DFT results

According to HSE06, NaAg3Ga20S32 (I-42m) has a calculated Eg (with SOC) of 2.39 eV, a crystal density of 3.66 g/cc and a signed distance to the hull of all other phases (positive above) of 9 meV per atom. According to r²SCAN, W3B2 (Cmmm) has a crystal density of 16.59 g/cc, an energy of cohesion of 7.55 eV per atom and a D(EF) of 0.38 per eV per atom.